Computed values

formula, space group, system, functional, remark, result
Mg-substituted perovskite BaTiO3 (1 Mg on Ba sites per 8 formula units), -, "P4mm, relaxed at zero stress, pseudocubic axes a ≤ b ≤ c, monodomain, mechanically clamped response at 0 K", r2SCAN+rVV10 with PBEsol's Born charges and ε∞, "this method missed its lab check; the cell is polar, so this may be a frozen ferroelectric's response", average static permittivity ⟨ε_s⟩ 122; a-axis static dielectric constant 174; static dielectric constant along b 174; c-axis static dielectric constant 18.0
bare Co(0001), -, "O atom (bonded to C, and to Co of the surface) of intact adsorbed HCOOH, coverage 1.19 per nm²", PBEsol ΔSCF on r2SCAN+rVV10 geometries, not checked against measurements, O 1s binding energy shift relative to O bonded to C in gas-phase HCOOH (work function of the adsorbate-free surface added) -1.63 eV
rhombohedral GaInO4Zn, R3m, "sodium at the gallium position, ordered structure, charge state -2, phonon-carrier scattering neglected, directionally averaged", HSE06 (partly with r2SCAN force constants) + T-matrix and Boltzmann transport, "the same calculation in r2SCAN missed its lab check on dopants that give free carriers; the defect's scattering is probably a little low; the real, disordered material conducts heat much less well", n_defect for a 10% reduction in κ_L at room temperature 6.5e+19 cm⁻³
monoclinic O6Re2Sb, C2/c, r2SCAN-optimized geometry with lattice parameters b < c < a, HSE06 hybrid DFT, -, ⟨v_F⟩ 4.51 ×10⁵ m/s
elementary step Rh(CH3C(O)CHC(CH2)O)(ads) → Rh(ads) + CH3C(O)CHC(CH2)O(ads) on the Rh(111) surface, -, -, r2SCAN+rVV10//rev-vdW-DF2, this method puts whole depositions too far uphill; the slab's lower magnetic state isn't used, reaction energy for separately adsorbed reactants and products 0.37 eV
gas-phase reaction Ge(NH2)2(NMe2)2 → Ge(NH2)(NMe2)2 + NH2, -, -, a collision-limit estimate on r2SCAN-D4//PBE0-D3(BJ), not checked against measurements, "log10 k_∞ (s⁻¹), upper bound, 200 °C -16.7; log10 k_∞ (s⁻¹), upper bound, 300 °C -10.4; log10 k_∞ (s⁻¹), upper bound, 400 °C -6.1"
AlN (amorphous), -, "one N2 molecule, guest stationary in the most stable position of one cell, its centre 2.19 Å from the nearest atom of the empty glass, nearest guest–host pair N–N at 2.27 Å", r2SCAN+rVV10, "a learned potential made the glass; for the intact gas, which may also react with the glass; the gas is partly an ion, which semilocal DFT favours", Bader charge q_mol of the molecule -0.45 e; molecular bond length 1.133 Å; maximum atomic displacement of the glass 0.24 Å; strain energy stored in the glass 0.51 eV
hydroxyl-covered monoclinic HfO2(-111) with OH densities of 2.3 nm⁻² (terminal) and 2.3 nm⁻² (bridging), -, "surface O atom (bonded to H and Hf, and to Sn of the adsorbate; 0.1 Å above the adsorbate-free surface's top heavy atom) beside reacted Sn(NMe2)4 (turned into C8H25N4Sn (with H from the slab, on Hf and O)), adsorption density 0.76 nm⁻²", r2SCAN ΔSCF on r2SCAN+rVV10 geometries, "its lab check passed, but had no case like this; other products may be lower", oxygen 1s ionisation energy referred to the adsorbate-free surface's vacuum level after calibration against a single measured line 537.36 eV; O 1s binding energy shift relative to the substrate peak 2.15 eV; initial-state component of the O 1s binding energy shift with respect to the substrate line 1.29 eV; O 1s core-level shift from the substrate line (final-state part only) 0.86 eV
FSG (SiOF) with 7 at.% F (modeled as Si36F8O68), -, "reaction Si-F + H2O → Si-OH + HF of one molecule with one Si-F bond, one typical 1.58 Å bond, first coordination shell of the target Si: 1 × F at 1.58 Å and 3 × O at 1.60, 1.62, 1.62 Å, leaving F 1-fold coordinated by Si", rev-vdW-DF2 on r2SCAN+rVV10 geometries, not checked against measurements; the glass is a bond-switching model, encounter complex energy relative to the infinitely separated molecule and glass -0.39 eV
Ni + Se system (two neutral atoms in free space), -, "collision: head-on, energy: CM frame, electronic state: lowest found", scalar-relativistic ωB97M-V, not checked against measurements, distance of closest approach at 1000 eV 0.569 Å; distance of closest approach at 3000 eV 0.396 Å
hydrogenated amorphous silicon carbonitride (SiCN:H) with 39% H (modelled as Si36N22C28H54), -, "reaction Si-N + H2S → Si-SH + H-N of one molecule with one Si-N bond, at one 1.73 Å bond picked as typical, with the attacked Si bonded to 2 N and 2 C, and the leaving N to 1 H and 2 Si at angles of 121° and 123° to the bond", transition-state theory on r2SCAN+rVV10, not checked against measurements; the glass is a bond-switching model; the attacked bond doesn't fully break; no tunnelling or back reaction, "common logarithm of the preexponential factor A in s⁻¹ (T = 900 °C, zero-point contribution included) 12.3"
tetragonal O4SiZr, I4_1/amd, "defect pair of a hydrogen interstitial and fluorine at the oxygen position, charge -1, C1 symmetry, local vibrational mode: the 2nd highest of 4, a bend or wag of H across its bond to Si", r2SCAN meta-GGA, -, mode kinetic energy fraction on the defect H 0.95; mode kinetic energy fraction on the defect F 0.02; kinetic energy fraction of the mode localized on an O atom near the defect 0.02; inclination to the c axis of the motion of the hydrogen atom in the defect 52 deg
"SiClOCH(CH3)2* → SiOCH(CH3)2* + Cl* on C49 TiSi2(021) (Si-terminated, a < c < b setting)", -, -, RPBE//rev-vdW-DF2, "the surface itself rearranges; the barrier may be too low, as DFT didn't follow the whole path", activation energy (E_a) relative to the adsorbed reactant state 0.48 eV
gaseous CrOCl2, -, name: dichlorooxochromium, ωB97M-V//ωB97X-D3(BJ), not checked against measurements, adiabatic IE 10.71 eV; vertical electron affinity 2.58 eV; AEA 3.06 eV
cubic diamond (C), -, "gallium interstitial, minimum-energy geometry along the jump path", DFT (PBEsol), a rival form or path lies close; the same calculation in r2SCAN missed its lab check, "relaxation volume in charge state +1 with the Fermi level at the valence band maximum 19.9 Å³; ΔV_rel (q = +1, E_F = E_C) 20.7 Å³"
"aqueous cleavage of the Si-C bond of Si(OH)3-C≡CH (a cluster model of a low-k film, as made or after a plasma) by water", -, "model with 3 extra explicit waters, reacting associatively in pure water", ωB97M-V/C-PCM//B3LYP-D4, this method missed its lab check, "Gibbs free energy of the reactant complex relative to the separated reactants at 25 °C 8.7 kJ mol⁻¹; free energy of TS1 with respect to the isolated reactants at 25 °C (Si–O formation with 2 H transfers) 96.6 kJ mol⁻¹; Gibbs free energy of the intermediate (adduct) relative to the separated reactants at 25 °C 85.6 kJ mol⁻¹; ΔG‡ of TS2 for Si–C cleavage with 2 H transfers at 25 °C, measured from the separated reactants 115.9 kJ mol⁻¹; Gibbs free energy of the product complex relative to the separated reactants at 25 °C -49.3 kJ mol⁻¹"
anatase TiO2 supercell of 8 formula units with 2 Ti replaced by Zn and 2 O vacancies, -, "most favorable arrangement found, P21 symmetry, no external stress, a ≤ b in the ideal anatase frame", DFT (PBEsol), "not checked against measurements; the anatase cell is probably only metastable; the anatase cell is partly reconstructed; an anion lies between two sites, so this means little; includes local shifts around the defects", site-averaged Ti polar displacement δ_a 0.000 Å; mean polar displacement Δ_Ti along b 0.000 Å; c component of the average Ti polar displacement 0.016 Å; ionic contribution to the polarization based on formal charges 9.4 μC cm⁻²
Be + Re system (two neutral atoms in free space), -, "pair energy minus the sum of the isolated-atom energies, lowest state found", scalar-relativistic LDA, not checked against measurements, pair interaction energy at an interatomic distance of 0.15 Å 8808.2 eV; pair interaction energy at an interatomic distance of 0.2 Å 4852.0 eV; pair interaction energy at an interatomic distance of 0.25 Å 2948.7 eV; pair interaction energy at an interatomic distance of 0.3 Å 1925.3 eV; pair interaction energy at an interatomic distance of 0.35 Å 1311.3 eV; pair interaction energy at an interatomic distance of 0.4 Å 915.7 eV
an O vacancy with added F near the interface of amorphous HfO2 on amorphous In2O3, -, 2.4 Å into the amorphous In2O3 from interface 1, HISS, one site in one model; shallow levels aren't counted, thermodynamically stable charge state for all Fermi levels in the gap of amorphous In2O3 1 e
"thermal ALD of Ir on Ir(111) from IrH(PF3)4, then O3, then H2", -, "doses: 10 Pa for 2 s then 100 Pa for 10 s then 100 Pa for 10 s, with 5 s purges", a mean-field microkinetic model on r2SCAN+rVV10//rev-vdW-DF2 (worse than guessing on published processes), "this model missed its lab check; saturation is unsure, as dense layers rebuild the surface", minimum ALD-window substrate temperature (50–400 °C scanned) 50 °C; top of the ALD temperature window over a 50 to 400 °C sweep 125 °C
gaseous NbF5(AsH3), -, -, PBE0-D3(BJ), -, dipole moment 3.40 D; energy of the highest occupied molecular orbital -9.21 eV; calculated energy difference between the LUMO and the HOMO 6.54 eV; zero-point correction 93.1 kJ mol⁻¹; standard-state entropy at 298 K 423 J/(mol K); strongest IR band position (harmonic) 685 1/cm
a-InGaZnO (In:Ga:Zn = 1:1:2), -, "O atom (bonded to 1 In and 2 Ga at 1.81 to 2.38 Å), sample 2, generated by quenching, no defect introduced", HSE06 on r2SCAN geometries, such values missed their lab check; a learned potential made the glass, C_Q(¹⁷O) 4.75 MHz
the gas-phase reaction MoCl3(NH2)2 → MoCl3(NH2) + NH2, -, -, a collision-limit estimate on PBE0-D3(BJ), not checked against measurements, "log10 k_∞ (s⁻¹), upper bound, 200 °C -6.3; log10 k_∞ (s⁻¹), upper bound, 300 °C -1.8; log10 k_∞ (s⁻¹), upper bound, 400 °C 1.3"
rhombohedral CaIr3Si7, R-3c, cell and coordinates from the r²SCAN meta-GGA, r2SCAN+SOC, -, "ρ₀λ product along a (constant mean free path approximation) 29.5 ×10⁻¹⁶ Ω m²; ρλ along the c axis at constant λ 56.7 ×10⁻¹⁶ Ω m²; ρλ (constant λ, from direction-averaged σ) 35.1 ×10⁻¹⁶ Ω m²"
CH3CH2CH adsorbed on Ru(0001), -, -, rev-vdW-DF2, -, q_Bader(ads) -0.38 e; adsorption-induced work function shift Δφ for a surface area of 1.02 nm² per adsorbate -0.49 eV; top harmonic vibrational frequency of the adsorbed species 3014 1/cm
oxidative addition of HI to Ir(acac)(CO)2 to form IrH(acac)I(CO)2 in the gas phase, -, acac: acetylacetonate, transition-state theory with Eckart tunneling on PBE0-D3(BJ)//ωB97X-D3(BJ), the same calculation in ωB97M-V missed its lab check on rates; may be far slower at low pressure, log10 of the high-pressure-limit rate constant (cm³ molecule⁻¹ s⁻¹) at 100 °C -16.1; log10 of the high-pressure-limit rate constant (cm³ molecule⁻¹ s⁻¹) at 200 °C -15.6; log10 of the high-pressure-limit rate constant (cm³ molecule⁻¹ s⁻¹) at 300 °C -15.2; log10 of the high-pressure-limit rate constant (cm³ molecule⁻¹ s⁻¹) at 400 °C -14.9
reactant complex in the gas-phase reaction of CH3CH2SH with Si(O)(OSiH3)2 to give Si(OH)(OSiH3)2(SCH2CH3), -, "singlet; second reactant: a molecular model of a silanone, which is an Si=O; surface modeled: silica", ωB97X-D3(BJ), -, distance between the H and S atoms whose bond is broken in the reaction 1.34 Å; Mayer bond order of the reaction's scissile H–S bond 0.94; d(H–O) for the bond formed by the reaction 3.30 Å; Mayer bond order of the H–O bond formed in the reaction 0.00; d(Si–S) for the bond formed by the reaction 2.35 Å; Mayer bond order of the Si–S bond formed in the reaction 0.59
Ne + Al system (two neutral atoms in free space), -, "CM-frame energies, classical scattering off the repulsive wall of the lowest electronic state found", scalar-relativistic PBE0, not checked against measurements, σ_MT(E = 100 eV) 2.22 Å²; σ_MT(E = 300 eV) 1.23 Å²; σ_MT(E = 1000 eV) 0.491 Å²; σ_MT(E = 3000 eV) 0.196 Å²
"free-standing Hf0.5Zr0.5O2 slab (parent phase: polar orthorhombic Pca21, orientation: (011), cation layers: 8)", -, "polar axis c, Hf and Zr in alternate planes, with 1 × (O replaced by N on the positive face and H⁺ added on the negative face) per 37 Å² cell", r2SCAN+rVV10, not checked against measurements; sensitive to the arrangement of H; the k-mesh can miss a band edge, "electron affinity χ of the positively poled surface, referenced to the bulk conduction band minimum 1.81 eV; bulk-referenced electron affinity (negative polarization face) 1.54 eV"
clean (100) surface of silicon with p(2×2) ordering of buckled dimers, -, "surface Si atom (bonded to 3 Si, and to Ta of the adsorbate; 0.3 Å below the adsorbate-free surface's top heavy atom) beside reacted TaCl5 (split into Cl4Ta (on Si) and Cl (on Si)), adsorption density 0.85 nm⁻²", HSE06 ΔSCF on r2SCAN+rVV10 geometries, "its lab check passed, but had no case like this; other products may be lower", silicon 2p3/2 ionisation energy referred to the adsorbate-free surface's vacuum level after calibration against a single measured line 104.51 eV; Si 2p3/2 binding energy shift relative to the substrate peak 0.22 eV
surface-bound CN on the mixed N/Ti-terminated (100) plane of TiN, -, surface cell area 1.07 nm², optB88-vdW//rev-vdW-DF2, not checked against measurements, "integral formation energy per adsorbate at 6.5 nm⁻² coverage, vs. CH4(g), NH3(g) and H2(g) 2.58 eV; integral formation energy per adsorbate at 8.4 nm⁻² coverage, vs. CH4(g), NH3(g) and H2(g) 2.73 eV; integral formation energy per adsorbate at 10.2 nm⁻² coverage, vs. CH4(g), NH3(g) and H2(g) 3.04 eV; integral formation energy per adsorbate at 11.2 nm⁻² coverage, vs. CH4(g), NH3(g) and H2(g) 3.21 eV"
Ne + Cs system (two neutral atoms in free space), -, "pair energy minus the sum of the isolated-atom energies, lowest state found", scalar-relativistic PBE0, not checked against measurements, pair interaction energy at an interatomic distance of 3.25 Å 0.043 eV